Calculated properties

crystal, case, method, remark, result
"H-capped silicon (100)-(2×1) surface, one H on each atom of the dimers", "reaction [C4H9O3P]H* + HfCl4 → [C4H9O3P]HfCl3* + HCl at a full inhibitor layer of butylphosphonic acid (bound by BuPO3H2 + H* → PC4H10O3* + H2; 5.1 per nm²), less one molecule per cell,, A = 1.18 nm², P = 10 Pa", transition-state theory on ωB97M-V//r²SCAN+rVV10, "not checked against measurements; from a constrained structure, not a true saddle; the products lie above the transition state; with estimated vibrations", "log₁₀ of the net reaction rate per surface site (s⁻¹) at 150 °C, side reactions ignored -1.1; log₁₀ of the net reaction rate per surface site (s⁻¹) at 250 °C, side reactions ignored 0.9; log₁₀ of the net reaction rate per surface site (s⁻¹) at 350 °C, side reactions ignored 0.8"
bare W(110) surface, "surface W atom (bonded to H and 10 W; level with the adsorbate-free surface's top heavy atom; one of 3 alike) beside reacted Ta(NMe2)5 (split into C8H24N4Ta (on W) and C2H6N (on W)), θ = 0.88 nm⁻²", RPBE ΔSCF on r²SCAN+rVV10 geometries, "its lab check passed, but had no case like this; other products may be lower", Fermi-referenced W 4f7/2 XPS binding energy calibrated to a single measured peak 31.10 eV; XPS chemical shift of W 4f7/2 from the substrate component -0.29 eV